First-principles data

reaction HCOOH* → HCO* + OH* on Ir(211) precovered with 1.6 hfac per nm², 1.82 nm² cell, hfac: hexafluoroacetylacetonate by rev-vdW-DF2 (remark: the barrier may be too high, as the path starts above the reactants' lowest state) → C-O bond length in the transition state (breaking bond) 1.88 Å, TS imaginary mode frequency with a frozen slab (absolute value) 299 cm⁻¹, Bader charge on the adsorbate in the transition state (net) -0.51 e, zero-point energy correction to the forward activation energy -0.05 eV